Simulation summary

- VSnS2Te2 (P3m1): rVV10 lowest zone-center optical phonon frequency (negative if imaginary) 23.85 cm-1
- tetragonal Ti₄PtZn (P4/mmm): vdW-DF3-opt2 density of states within about 0.2 eV of the Fermi energy 0.722 states/eV per atom
- rhombohedral InGaAl₃Sb₅ (R3m): r2SCAN+rVV10 volume 30.1 Å^3/atom
- hexagonal TaNi₂ (P6/mmm), at the lattice parameters of MoNi₂: PBEsol density of states within about 0.2 eV of the Fermi energy 1.126 states/eV per atom, mean Fermi velocity ⟨vF⟩ 3.738 10⁵ m/s, highest spin moment of any atom 0.000 μB
- rhombohedral Mg₂Pb₅S₄Se₃ (R3m): PET-OMat-S (machine-learned potential) G_VRH 25.09 GPa, Hill-averaged Young's modulus 64.68 GPa, single-crystal elastic constant C11 76.83 GPa, single-crystal elastic constant C12 33.38 GPa, single-crystal elastic constant C13 39.51 GPa, single-crystal elastic constant C33 82.32 GPa
- tetragonal Rb₂HfCl₄Br₂ (I4/m): LDA calculated band gap 3.40 eV
- hexagonal Pt₂B (P6₃/mmc): LDA volume 12.3 Å^3/atom
- tetragonal Cs₂CuAuBr₆ (I4/mmm): r2SCAN (remark: doubtful: two programs disagree under PBEsol) CBM effective mass 0.33 m0